Simulation summary

Compound & Symmetry & System & Theory & Remark & Result \\
\hline
N(CH3)2 adsorbed on Ru(0001) & - & - & rev-vdW-DF2 & this method missed its lab check & formation energy (against CH4(g), NH3(g) and H2(g)) 0.88 eV \\
isolated neutral Li–Pb diatomic system & - & collision treated classically, repulsive wall only, lowest state found, as a function of relative translational energy & scalar-relativistic Hartree-Fock & not checked against measurements & momentum-transfer cross section (at 100 eV) 2.50 Å²; momentum-transfer cross section (at 300 eV) 1.32 Å²; momentum-transfer cross section (at 1000 eV) 0.575 Å²; momentum-transfer cross section (at 3000 eV) 0.241 Å² \\
Si(110) surface with all other sites capped by H & - & band of the Si-H stretch of SiH bonded to three Si (2 modes per cell) at the reacting site before the step BH3(g) → BH2* + H* (at two bonded surface atoms (bare Si and bare Si)), cell area 1.3 nm² & r²SCAN+rVV10 & - & mean length of the stretching bonds 1.496 Å; Cartesian force constant between the bond's two atoms (along the bond) 15.7 eV/Å² \\
C$_2$H$_6$ over hydroxylated h-La$_2$O$_3$(0001) (hexagonal, 10.0 OH per nm²) & - & 0.83 intact molecules per nm² & r²SCAN+rVV10 & one of several forms of this termination; the surface is metastable, as it has a lower form & shortest bond from adsorbate H to surface La 3.07 Å; largest change in C-H bond length on adsorption 0.003 Å; largest change in C-C bond length on adsorption 0.000 Å \\
perovskite phase of PbTiO$_3$ & - & (001) layer biaxially strained by -3%, P4mm space group, pseudocubic a axis no longer than b & DFT (LDA) & the same calculation in PBEsol on the r2SCAN+rVV10 structure missed its lab check; functionals give different forms of the perovskite cell & optical permittivity along a 7.40; optical permittivity along b 7.40; optical permittivity along c 6.78 \\
InGaZnO$_4$ & P2/m & Vac$_\text{O}$–N$_\text{O}$ complex, Ga and Zn ordered in rows, charge +1, on the O site with 2 Ga at 1.88 to 2.15 Å and 2 Zn at 1.97 Å, atom: Ga with 3 O at 1.89 Å and 1 N at 1.90 Å, 1.9 Å from the defect & PBEsol ΔSCF on r²SCAN geometries & such values missed their lab check, which had only other elements & core-level Ga 2p binding-energy shift (relative to the perfect crystal) 0.39 eV \\
bond scission in a free HfF(NH$_3$) molecule to form HfF and NH$_3$ & - & - & r²SCAN-D4//ωB97X-D3(BJ) & not checked against measurements & bond dissociation energy at 0 K 0.99 eV \\
amorphous indium-gallium oxide (1:2 In:Ga) & - & hydroxyl's O at interstitial H (charge -1; with two electrons trapped on metals) & HSE06 ΔSCF on r²SCAN geometries & a learned potential made the glass; without the cell's charged background, about 0.2 eV higher per unit of positive charge; some sites may ionize in a larger cell; most sites include a lasting rearrangement of the glass; most sites are probably less stable than at charge +1 & core-level O 1s binding-energy shift (relative to its element's mean in the defect-free film, mean over 8 sites) 0.75 eV; core-level O 1s binding-energy shift (relative to its element's mean in the defect-free film, lowest of 8 sites) 0.19 eV; core-level O 1s binding-energy shift (relative to its element's mean in the defect-free film, highest of 8 sites) 1.66 eV \\
near-interfacial nitrogen vacancy in the Si$_3$N$_4$/Si(001) system & - & 0.1 Å into the Si from interface 1, total charge +2, reaction: H in the N vacancy → the vacancy + H on a nearby anion & DFT-r2SCAN & one path at one site in one model; the products have a lower arrangement; not checked against measurements & reverse barrier 1.20 eV \\
Cl on O's site in a stack of amorphous HfO2 between Ti3AlC(001) electrodes & - & 1.9 Å from the electrode's outer plane at interface 1, at a site bonded to 1 Al + 2 Hf, 7.2×10¹³ per cm² & DFT-r2SCAN & one site in one model; includes a wider rearrangement of the stack; not checked against measurements & formation energy at the electrode's Fermi level (against Cl2 molecules and O2 molecules) 4.21 eV \\
reaction of the OH⁻ anion with GeH$_2$(SiH$_3$)–SiH$_3$ (model compound for SiGe) that cleaves the Ge–Si linkage in water & - & explicit solvation by 3 extra waters, 1 molar etchant, direct channel, not via an adduct & DLPNO-CCSD(T)/CBS//B3LYP-D4 plus ωB97M-V/SMD solvation & this method missed its lab check; ωB97M-V's barriers for Ge and SiGe are far above those from measured etch rates & Gibbs energy barrier at 25 °C (largest rise from the reactants or any minimum reached first) 127.1 kJ/mol; log10 of the Eyring rate per bond in s⁻¹ (25 °C, 1 mol/L of etchant) -9.5 \\
the reaction SiHN(CH3)2* → SiN(CH3)2* + H* on Si-terminated CoSi2(111) & - & - & rev-vdW-DF2 & this method missed its lab check & activation barrier from the adsorbed reactant 0.68 eV \\
isolated neutral N–Ta diatomic system & - & lowest-lying electronic state obtained & scalar-relativistic r²SCAN & - & energy of the next electron configuration found above the lowest (1 Å apart) 0.56 eV; energy of the next electron configuration found above the lowest (1.2 Å apart) 0.09 eV; energy of the next electron configuration found above the lowest (1.3 Å apart) 0.04 eV; energy of the next electron configuration found above the lowest (1.4 Å apart) 0.11 eV; energy of the next electron configuration found above the lowest (1.5 Å apart) 0.14 eV \\
Fe-substituted polar orthorhombic ZrO$_2$ with Fe on 12.5% of cation sites and 3.12% of the O sites vacant to compensate it & - & zero stress, one Zr$_{28}$Fe$_4$O$_{62}$ special quasirandom structure (SQS) & DFT (LDA) & not checked against measurements; the gap is narrow, which makes responses unsure & Hill bulk modulus 187 GPa; Hill shear modulus 80 GPa \\
Cu(111) + 13.7 H/nm² (adsorbed on the bare surface) & - & 0.66 nm² surface cell & r²SCAN+rVV10 & - & mean Bader charge (added H bonded to 3 Cu, in an fcc hollow) -0.29 e; mean H-Cu bond length (added H bonded to 3 Cu, in an fcc hollow) 1.699 Å \\
COS/C54-TiSi$_2$(001), clean surface & - & 0.64 intact molecules per nm² & r²SCAN+rVV10 & partly dissociated, with a bond stretched by over 18%; the thin slab distorts; the surface is metastable, as it has a lower form & shortest bond from adsorbate S to surface Ti 2.53 Å; shortest bond from adsorbate S to surface Si 2.24 Å; shortest bond from adsorbate C to surface Ti 2.20 Å; shortest bond from adsorbate O to surface Ti 1.98 Å; shortest bond from adsorbate C to surface Si 1.87 Å; largest change in S-C bond length on adsorption 0.318 Å \\
AlHF$_2$* → AlHF* + F* on Mo(110) & - & - & harmonic transition-state theory on optB88-vdW//rev-vdW-DF2 & the same calculation in rev-vdW-DF2 missed its lab check on barriers; a bond is so stretched that an adsorbate may be little more than its pieces & log10 of the forward rate constant in s⁻¹ (200 °C) 6.9; log10 of the forward rate constant in s⁻¹ (300 °C) 8.0; log10 of the forward rate constant in s⁻¹ (400 °C) 8.7 \\
BeSe & F-43m & extrinsic (extra-plane) stacking fault on (111) & DFT-r2SCAN & - & expansion normal to the fault 0.034 Å; step in an electron's potential energy across the fault (going towards the cation face) -0.011 eV \\
alpha-Al2O3 & R-3c & N on O's site next to N on O's site, charge +2, spin 1, about C1 symmetry & PBEsol on HSE06 geometries & - & net spin on all the Al atoms 0.21 electrons; net spin on all the N atoms 1.50 electrons; net spin on all the O atoms 0.30 electrons \\
amorphous indium-zinc oxide (2:1 In:Zn) & - & In atom (neighbours O at 2.12, 2.13, 2.19, 2.31 and 2.59 Å; H at 1.82 Å; nearest metal In at 3.19 Å; 1.82 Å from the defect) at an O vacancy holding two H (charge 0; as two H on metals; the missing O was bonded to 4 In; nearest metals In at 2.1 Å, In at 2.2 Å, In at 2.7 Å, In at 3.0 Å and In at 3.5 Å) & HSE06 ΔSCF on r²SCAN geometries & not checked against measurements; a learned potential made the glass; the structure isn't a minimum in HSE06 & core-level In 3d binding-energy shift (relative to its element's mean in the defect-free film) 0.12 eV \\
Cu(111) (clean) vs. a-HfO$_2$ (6.7 OH nm⁻²) & - & initial uptake of HfCl4 after the inhibitor 3-hexyne (100 Pa; a full layer wherever it stays), precursor pressure of 10 Pa & transition-state theory on r²SCAN+rVV10 (no better than guessing on published processes) & this method missed its lab check on sticking probabilities; first steps on ideal surfaces, not a film's selectivity; one patch of a glass that a learned potential made; the limits are for a further step that takes 1 s or no time; this approach missed its lab check on selectivity; uptake on Cu(111) is rough; uptake on HfO2 may be too high & lower limit of log10 of the uptake rate on Cu(111) over that on HfO2 (250 °C) -10.5; lower limit of log10 of the uptake rate on Cu(111) over that on HfO2 (350 °C) -11.3; upper limit of log10 of the uptake rate on Cu(111) over that on HfO2 (250 °C) -0.1; upper limit of log10 of the uptake rate on Cu(111) over that on HfO2 (350 °C) -0.3 \\
amorphous SiO$_2$ with 4.1×10¹⁴ OH/cm² & - & GaCl3 adsorbed, 1.45 nm² supercell & HSE06-D3(BJ)//r²SCAN+rVV10 & not checked against measurements; one patch of a glass that a learned potential made; the slab has a lower form & molecular adsorption energy (negative if bound) -1.35 eV \\
TiCl$_4$ on F-terminated wurtzite ZnO(10-10), 11.9 F per nm² & - & 0.75 intact molecules per nm² & ωB97M-V//r²SCAN+rVV10 & not checked against measurements; partly dissociated, with a bond stretched by over 18%; the surface is metastable, as it has a lower form; at best metastable, as a reacted form is lower in r2SCAN+rVV10; a bond of the surface opens & adsorption energy (negative if bound) -1.83 eV \\
clean (-111) face of HfO$_2$ in the monoclinic phase & - & surface Hf atom (bonded to 6 O, and to S of the adsorbate; 1.3 Å below the adsorbate-free surface's top heavy atom) beside reacted H2S (split into SH (on Hf) and H (on O)), surface concentration Γ = 0.76 nm⁻² & HSE06 ΔSCF on r²SCAN+rVV10 geometries & its lab check passed, but had no case like this; other products may be lower; less sure for a transition metal in a compound & core-level Hf 4f7/2 binding-energy shift (relative to the substrate's own line) -0.11 eV \\